DFT results

Formula & Symmetry & Case & Theory & Result \\
\hline
NaScAg2Cl6 & R3 & at 6 GPa & DD-RSH-CAM & calculated bandgap energy 6.14 eV \\
Cd2Ti2SnO8 & C2/m & - & DFT (PBEsol) & ε_s 23.3 \\
In3Ga4P6As & R3m & +3% biaxial strain in the (0001) plane & hybrid DFT (HSE06) & mean atomic volume 24.0 Å³ per atom \\
LiVPtZn & F-43m & - & PET-OMat-S+D3(BJ) (machine-learned potential) & G_H 65.30 GPa; Hill-averaged Young's modulus 173.4 GPa; elastic modulus C11 204.9 GPa; elastic modulus C12 149.9 GPa; elastic modulus C44 115.0 GPa; polycrystalline Poisson's ratio ν (Hill average) 0.328 \\
ScV2Ga4 & I4/mmm & - & HSEsol & mean atomic volume 14.9 Å³ per atom \\
Cu4Sb4Se3STe4 & Pm & -1% biaxial strain in the (001) plane & r2SCAN+D3(BJ) & calculated smallest direct gap 0.630 eV \\
NbCoSe2 & P-4m2 & +1.2% biaxial strain in the (001) plane & rVV10+SOC & magnetic moment per atom 0.10 Bohr magnetons per atom \\
Li2AlGaSe4 & I-4 & - & PBEsol+SOC & directional harmonic mean hole mass ⟨1/m_h*⟩⁻¹ 0.472 m_e \\
MoSeTe & P-3m1 & - & r2SCAN+D3(BJ) & formation energy -0.50 eV per atom \\
Ca2MnCl6 & R-3 & - & r2SCAN+rVV10 & calculated bandgap energy 3.67 eV \\
C6H16O14 & P-1 & - & r2SCAN+D3(BJ) & effective mass of electrons 0.68 m_e \\
Mg2Cu3ZnS6 & P2/m & - & DFT (r2SCAN) & mean atomic volume 16.1 Å³ per atom \\